crystal & space group & case & theory & electronic density of states near the Fermi level (within about 0.4 eV) [states/eV per atom] \\
\hline
PbSi2Ge3 & C222 & -1.5% biaxial strain in the (010) plane & PBEsol & 0.083 \\
NbW$_3$S$_8$ & P-6m2, #187 & +1% uniaxial strain along [0001] & RPBE & 0.188 \\